Ba₂Sr₂MoRuO₈ (Amm2) was studied in HSE06 hybrid DFT, where its calculated bandgap energy equals 0.8 eV. Within DFT (PBE), a (100)-oriented surface of ordered Zr₀.₅Ti₀.₅O₂ (I4̄m2) (d_slab = 7.8 Å) is found to have a valence band maximum below the vacuum level of 6.8 eV. ThMn₂Ge₂ (I4/mmm) was studied in DFT (PBEsol), where its mean atomic volume equals 17 Å³ per atom. A (100)-oriented surface of TiNbO₄ (Cmmm) (d_slab = 6.7 Å) was studied in DFT (PBE), where its average distance from each atom to its closest neighbor equals 1.911 angstrom, its slab thickness d between the centres of the outermost atoms equals 6.259 angstrom and its shortest interatomic contact equals 1.820 angstrom. Within DFT (PBEsol), ordered Sn₀.₂₅Si₀.₂₅Ge₀.₅ (R3m) is found to have a density of states N(E) averaged over approximately E_F ± 0.4 eV of 0.069 states/eV per atom. A sheet of WS2 was studied in DFT (PBE), where its valence band maximum below the vacuum level equals 5.6 eV. HfTa2Nb2C5 (Imm2) was studied in PW91, where its mean atomic volume equals 12 Å³ per atom. Within RPBE, CdAl2 (Immm) (remark: doubtful: it relaxed to a cell whose proportions differ from the given one's by over 8%) is found to have an isotropic aggregate V_S of 1.808 km s⁻¹ and a Debye temperature Θ_D from the average sound velocity of 224.8 K. Rb2AgSbI6 (P4/mmm) was studied in DFT (PBEsol), where its calculated bandgap energy equals 0.0 eV. Within PBE+rVV10L, a (101̄0)-oriented surface of AlCu (R3̄m) (d_slab = 7.1 Å) is found to have a density of states N(E) averaged over approximately E_F ± 0.2 eV of 0.286 states/eV per atom. Within PBE+D3(BJ), a sheet of BiSbSTe₂ (R3m) (2L) is found to have a cleavage energy of 0.5 J/m². The point defect Fᵢ⁰ in FeSi-type ruthenium monosilicide (P2₁3) (Si-rich limit, 32-atom supercell) was studied in SevenNet-l3i5 (machine-learned potential), where its formation enthalpy equals 1.0 eV. Al substituting for Pb in a sheet of PbO (25% Al) was studied in r2SCAN meta-GGA, where its cell length a equals 5.151 angstrom, its lattice parameter b equals 5.531 angstrom, its distance between the outermost atomic planes equals 2.754 angstrom, its mean dopant-site bond length (CN = 4) equals 2.163 angstrom and its per-atom area change ΔA/A_0 equals 6.684 %. The point defect Ge_Ga (site 1 of 2) in ordered Ga₀.₅Al₀.₅N (Cm) (1 out of 8) was studied in revPBE+D3, where its calculated largest spacing between adjacent energy levels near the Fermi level equals 2.562 eV and its calculated energy of the lowest unoccupied state relative to the highest occupied state equals 0.000 eV. A (311)-oriented surface of calcium difluoride (Fm3̄m) (d_slab = 9.7 Å) was studied in DFT (PBEsol), where its electron affinity (EA) equals 1.4 eV. Within PBE+D3(BJ), SnMo3S8 (P-6m2) is found to have a density of states N(E) averaged over approximately E_F ± 0.4 eV of 0.080 states/eV per atom.